Simulation summary

We ran BEEF-vdW on Mg2Zn6Zr [P6/mmm] and found that its E_form is -0.16 eV/atom. We ran PET-OMat-S (machine-learned potential) on Ca2S2Se2Si [Cc] and found that its E_form is -1.42 eV/atom. We ran SevenNet-0 (machine-learned potential) on strontium hexafluoroplumbate [Fm-3m] and found that its E_form is -2.66 eV/atom. We ran PBEsol+D3(BJ) on Ba2CaS4Sn [P2/m] (remark: doubtful: it includes the strain energy of another functional's geometry) and found that its E_form is -1.81 eV/atom. When zinc silicon nitride [R3m] is calculated with PET-OMAD-S+D3(BJ) (machine-learned potential), the E_form is -0.69 eV/atom. When ordered Hf0.5Ti0.5Ag [P4mm] is calculated with r²SCAN-L, the E_form is -0.03 eV/atom. When CuGa2LiSSe3 [Cm] is calculated with TM (remark: doubtful: it includes the strain energy of another functional's geometry), the E_form is -0.68 eV/atom. We ran HSE06 hybrid DFT on Ag2MnS4Sn [I-42m] and found that its E_form is -0.37 eV/atom. When CaGaZn [P6_3/mmc] is calculated with DFT (PBEsol), the E_form is -0.42 eV/atom. We ran PET-OMAD-S (machine-learned potential) on WZr [Fd-3m] and found that its E_form is 0.13 eV/atom. When AlBa3FO4 [I4/mcm] is calculated with SevenNet-l3i5 (machine-learned potential), the E_form is -2.98 eV/atom. When ordered Sr0.75Ba0.25S [P4/mmm] is calculated with r2SCAN meta-GGA, the E_form is -2.44 eV/atom. When As2HfMg [R-3m] is calculated with r2SCAN meta-GGA, the E_form is -0.94 eV/atom. When CsCu3S2 [C2/m] is calculated with DFT-LDA, the E_form is -0.62 eV/atom. When LiBSnO4 [I-4] is calculated with optPBE-vdW, the E_form is -2.14 eV/atom. We ran HSE06 hybrid DFT on Mg4ZnGa [I422] and found that its E_form is -0.09 eV/atom. When CsK2Na2H5 [C2/m] is calculated with DFT (PBEsol), the E_form is -0.16 eV/atom. We ran HSE06 hybrid DFT on ordered Sc0.5In0.25Al0.25N [Cmmm] (remark: doubtful: it includes the strain energy of another functional's geometry) and found that its E_form is -1.23 eV/atom. When Ag2In4Sc [P4/mmm] is calculated with PET-MAD-S 1.6 (machine-learned potential), the E_form is -0.24 eV/atom. We ran r2SCAN meta-GGA on GaSi3Y4 [Cm] and found that its E_form is -0.90 eV/atom. When Mg4LaZn3 [P4/mmm] is calculated with DFT-LDA, the E_form is -0.13 eV/atom. When K2NiF4-type dicalcium silicate is calculated with rMS-RPBEl, the E_form is -2.75 eV/atom. Experimentally, Ca2SiO4 (orthorhombic) has a formation enthalpy of -2318 kJ/mol. We ran PET-OMat-S (machine-learned potential) on AlCu6Mg [Fm-3m] and found that its E_form is -0.12 eV/atom. When GeSSb2 [I-42d] is calculated with DFT (PBEsol), the E_form is 0.27 eV/atom. When Au2CaGeS4 [I222] is calculated with PET-OMat-S (machine-learned potential), the E_form is -0.67 eV/atom. We ran PET-MAD-S 1.6 (machine-learned potential) on AgAuPtZn [P4mm] and found that its E_form is -0.28 eV/atom. When Mo2NiRu [I4/mmm] is calculated with DFT (PBEsol), the E_form is -0.02 eV/atom. We ran MACE-MPA-0 (machine-learned potential) on LaOY3 [P4/mmm] and found that its E_form is -1.17 eV/atom. We ran r²SCAN+SOC on Cu2HgIr [P4/mmm] and found that its E_form is 0.18 eV/atom. When titanium nitride [P6_3/mmc] is calculated with HSE06 hybrid DFT (remark: doubtful: it includes the strain energy of another functional's geometry), the E_form is -1.75 eV/atom. In the lab, TiN (face-centred cubic, Fm-3m) shows a formation enthalpy of -80.5 kcal/mol. We ran HSE06 hybrid DFT on Au2Ga2Y [I4/mmm] and found that its E_form is -0.64 eV/atom. When AgLa2Mg [Fm-3m] is calculated with PET-OMat-S (machine-learned potential), the E_form is -0.15 eV/atom.